First-principles data

crystal  space group  system  functional  remark  result
Si(100)(2×1)-H, one H atop each dimer atom  -  etch step Cl(g) → Cl (on its neighbour Si), with none of the surface's bonds parted (the first reaction of Cl• near the Si-Si back bond of (*Si)2SiCl2; once the site has reacted with 1 HCl), 1.18 nm² surface cell  r2SCAN+rVV10  this method missed its lab check on barriers; a barrierless path may exist; another bond may react more easily; its electronic state is in doubt; semilocal DFT tends to lower or remove radicals' barriers; the etchant has already bound at the start; the saddle may be that of another motion; without the halogen atom's spin-orbit coupling  E<sub>TS</sub> relative to the separated reactants -1.32 eV
w-Al<sub>0.67</sub>Sc<sub>0.33</sub>N:(Be,O) with Be substituting 4.17% of cations and O substituting 4.17% of anions  -  zero stress, one Al<sub>30</sub>Sc<sub>16</sub>Be<sub>2</sub>N<sub>46</sub>O<sub>2</sub> special quasirandom structure (SQS)  DFT-HSE06  -  static relative permittivity ε<sub>r</sub> normal to c at constant strain 9.16; low-frequency dielectric constant for E ∥ c, clamped cell 13.03
molybdenum disilicide  I4/mmm  Rh replacing Mo (Rh<sub>Mo</sub>)  LAK + defect scattering theory  not checked against measurements; only the initial slope, as a whole at.% may add far less; may not be converged with the cell's size  orientationally averaged specific residual resistivity (dilute limit) 154 μΩ cm per at.%
reaction NH2* → NH* + H* on Si-terminated ZrSi2(021) (axes c < a < b)  -  -  harmonic transition-state theory on rev-vdW-DF2  this method missed its lab check on barriers  log10 of the rate constant of the forward reaction in s⁻¹ at 200 °C 1.3; log10 of the rate constant of the forward reaction in s⁻¹ at 300 °C 3.3; log10 of the rate constant of the forward reaction in s⁻¹ at 400 °C 4.8; common logarithm of the rate constant of the back reaction in s⁻¹ per site, at 300 °C and unit coverages 1.5
180° domain wall on (10-10) in wurtzite-type ZnO containing an O vacancy  -  zigzag inversion domain wall IDB*, defect charge 0, one defect in every 101 Å² of wall plane  LDA on r2SCAN+rVV10 geometries  not checked against measurements  trapping energy of the defect at the domain wall, positive if attractive 0.102 eV; magnitude of the defect energy difference between the two domains 0.001 eV
β-silicon nitride  -  O interstitial (O<sub>i</sub>), charge state -2, free-carrier scattering neglected, defect concentration 1 × 10²⁰ cm⁻³, T = 300 K, RTA  PBEsol (partly with r2SCAN force constants) + T-matrix and Boltzmann transport  the same calculation in r2SCAN missed its lab check on dopants that give free carriers; the defect's scattering is probably a little low; this method makes the pure crystal's conductivity far too high  cut-off frequency below which phonon modes account for 50% of the lattice heat conduction 3.4 THz; phonon MFP at 50% thermal conductivity accumulation 330 nm
one Zr adatom on free-standing graphene with a H-saturated four-atom hole (one C and its three neighbours removed), one H per each of 6 edge atoms  -  relaxed adsorbed position, 74 atoms per periodic cell of the sheet  r2SCAN+rVV10  -  vacuum level on the atom's side minus Fermi level 3.93 eV
hydroxylated monoclinic ZrO<sub>2</sub>(-111) with 4.5 bridging OH nm⁻²  -  dicarbonyl(methylcyclopentadienyl)(nitrosyl)molybdenum adsorbed, 1.33 nm² supercell  r2SCAN+rVV10  -  change in the cell's dipole moment on adsorption (positive if its positive end points outward) 0.45 e Å; ZPE correction to the adsorption energy 0.05 eV; ΔS<sub>ads</sub>^harm at 250 °C, 1 bar -210 J/(mol K)
gas-phase reaction HCl + SiH(NH2)3 → H2 + SiCl(NH2)3  -  second reactant: a molecular model of a hydride on nitride; surface modeled: silicon nitride  ωB97M-V//ωB97X-D3(BJ)  not checked against measurements  ΔH of reaction at 298 K -105.3 kJ/mol; ΔG<sub>r</sub> at 1 bar and 100 °C -96.0 kJ/mol; ΔG<sub>r</sub> at 1 bar and 200 °C -93.9 kJ/mol; ΔG<sub>r</sub> at 1 bar and 300 °C -92.0 kJ/mol; ΔG<sub>r</sub> at 1 bar and 400 °C -90.3 kJ/mol
tantalum  Im-3m  under uniaxial tension along [110], all other stress components relaxed  DFT-r2SCAN  past the first instability in r2SCAN  stiffness of the softest long-wavelength acoustic mode at a tensile strain of 10% 23.4 GPa; stiffness of the softest long-wavelength acoustic mode at a tensile strain of 12.5% 32.5 GPa; stiffness of the softest long-wavelength acoustic mode at a tensile strain of 20% 10.8 GPa; stiffness of the softest long-wavelength acoustic mode at a tensile strain of 30% -9.2 GPa
rearranged OH-terminated amorphous InGaZnO<sub>4</sub> with 5.2 OH/nm² replaced by F  -  removal of one surface atom as InF3(g), 1.16 nm² surface cell  RPBE//r2SCAN+rVV10  not checked against measurements; an upper bound; one patch of a glass that a learned potential made  removal energy at the easiest site found, with any ligands taken from the surface 3.28 eV
WOF + O⁺ + 2e⁻ channel in the electron ionization of gas-phase WO<sub>2</sub>F  -  -  B2GP-PLYP-D3(BJ)//ωB97X-D3(BJ)  not checked against measurements  0 K thermochemical threshold energy 20.97 eV
aqueous conversion of [ZrF(OH)2(H2O)4]⁺ (pentagonal bipyramidal, singlet) to [ZrF(OH)2(H2O)3]⁺ (octahedral, singlet)  -  balancing H2O in the liquid state  LC-ωPBE-D3(BJ)/SMD//B3LYP-D4 with no outer waters  not checked against measurements  standard free energy change ΔG° at 25 °C -18.6 kJ/mol
Ge-O bond breaking by F⁻(aq) in GeO<sub>2</sub> modeled as a GeCl(OH)<sub>2</sub>-OGeH<sub>3</sub> cluster  -  explicit solvation by 3 further H2O, 1 mol dm⁻³ etchant, by an associative mechanism  LC-ωPBE-D3(BJ)/SMD//B3LYP-D4  this method missed its lab check  free energy of the pre-reaction complex with respect to the isolated reactants at 25 °C 22.3 kJ/mol; Gibbs free energy change at 25 °C from the separated reactants to transition state 1 (Ge-F bond-forming step) 31.2 kJ/mol; ΔG of the first intermediate (adduct) vs. separated reactants at 25 °C 2.3 kJ/mol; G<sub>rel</sub>(TS2) at 25 °C (Ge–O bond making, isolated reactants = 0) 43.2 kJ/mol; Gibbs free energy of the second intermediate (adduct) relative to the separated reactants at 25 °C 33.1 kJ/mol; Gibbs free energy of TS3 (2 H transfers) relative to the separated reactants at 25 °C 64.1 kJ/mol
gas-phase reaction [GeEt2]2 → 2 GeEt2  -  -  r2SCAN-D4//PBE0-D3(BJ)  not checked against measurements  Δ<sub>diss</sub>H(298 K) 183.9 kJ/mol
zinc-blende GaP  F-43m  N on P's site, charge 0, Td symmetry, local vibrational mode: the only one, 3-fold degenerate  PBEsol at r2SCAN's lattice  -  harmonic vibrational frequency (64-site supercell, single k-point) 470 cm-1
corundum (aluminum oxide)  -  P replacing O (P<sub>O</sub>), global-minimum configuration found for each charge state  DFT-HSE06  not checked against measurements  minimum eigenvalue of the elastic dipole tensor P(q = -1), electron chemical potential at the VBM (positive for a defect that expands the host) 20.1 eV; elastic dipole P<sub>mid</sub> (intermediate eigenvalue, positive for outward expansion of the crystal), charge -1, E<sub>F</sub> = VBM 32.8 eV; P<sub>1</sub> in the -1 charge state for E<sub>F</sub> = E<sub>v</sub> (elastic dipole principal values ordered P<sub>1</sub> ≥ P<sub>2</sub> ≥ P<sub>3</sub>, positive for dilatation of the crystal) 41.4 eV
TaF_ads → Ta_ads + F_ads on TaSi<sub>2</sub>(10-12), Si-terminated  -  -  optB88-vdW//rev-vdW-DF2  the same calculation in rev-vdW-DF2 missed its lab check; the top lies below the separated reactants or products  transition-state energy relative to the adsorbed reactant 1.23 eV
charge-compensated Gd/Ti co-doped polar orthorhombic HfO<sub>2</sub> (Pca2_1) with Gd on 12.5% and Ti on 6.25% of cation sites and vacancies on 3.12% of O sites  -  zero stress, one Hf<sub>26</sub>Gd<sub>4</sub>Ti<sub>2</sub>O<sub>62</sub> special quasirandom structure (SQS)  r2SCAN+rVV10  the polar phase is strongly distorted  mass density 9.796 g/cm3; effective polar phonon wavenumber 287 cm-1
α-quartz SiO2(0001) with 9.7 geminal silanols per nm², then modified (added HCl: 0.7 per nm²)  -  recoil ejection of HCl from the surface, kick along the outward normal to the group HCl as a whole, which has no covalent bonds to the surface and whose Cl is outermost, 1.44 nm² cell at 0 K  RPBE on r2SCAN geometries  not checked against measurements  frozen-fragment dissociation energy for loss of neutral HCl 0.30 eV
(0001) face of ruthenium with 25% of its hcp hollows filled by oxygen in a 2×2 superstructure  -  Cl atom (bonded to 3 Ru of the surface) of reacted MoOCl4 (split into Cl3MoO (on O and Ru) and Cl (on Ru)), coverage = 0.99/nm2  RPBE ΔSCF on r2SCAN+rVV10 geometries  not checked against measurements; other products may be lower  BE(Cl 2p3/2) + Φ(adsorbate-free surface) − BE(Cl 2p3/2, Cl bonded to Mo in MoOCl<sub>4</sub> gas) -2.15 eV
elementary step CH<sub>2</sub>CCHCH* + * → CH<sub>2</sub>CCHC* + H* on Ir(111)  -  -  rev-vdW-DF2  -  d<sub>TS</sub>(C-H), breaking bond 1.52 Å; magnitude of the imaginary vibrational wavenumber at the saddle point, slab kept rigid 848 cm-1; Bader charge on the adsorbate in the transition state (net) -0.51 e; zero-point vibrational energy correction to the forward reaction barrier -0.13 eV
single Cd atom on Se-deficient freestanding monolayer 1H-WSe<sub>2</sub>, one Se atom removed from the top surface  -  as-landed position, atom supplied from below  r2SCAN+rVV10  this method missed its lab check  Δz from the sheet mid-plane (positive upward) -4.68 Å
the reaction SiO* → O* + Si* on Ru/Si-terminated CsCl-type RuSi(110)  -  -  r2SCAN+rVV10//rev-vdW-DF2  the same calculation in rev-vdW-DF2 missed its lab check  transition-state energy relative to the gas-phase reactant -1.41 eV